Mn4AuZn3 [#123] ([100] axis strained uniaxially by +1%) was studied in GGA-PBE, where its lattice constant c equals 12.13 Å, its density equals 8.754 g/cm³, its mean distance to the nearest neighbour equals 2.647 Å, its shortest distance from Mn to its first shell of neighbours equals 2.619 Å, its longest distance from Mn to its first shell of neighbours equals 3.351 Å and its mean transverse strain equals -0.467 %.